β-Ga2O3/β-Al0.75Ga1.25O3 on β-Al0.25Ga1.75O3(010) by a dielectric-dependent hybrid + spin-orbit coupling => conduction band offset (β-Al0.75Ga1.25O3 relative to β-Ga2O3) 0.765 eV, calculated bandgap of β-Ga2O3 5.107 eV, calculated bandgap of β-Al0.75Ga1.25O3 5.848 eV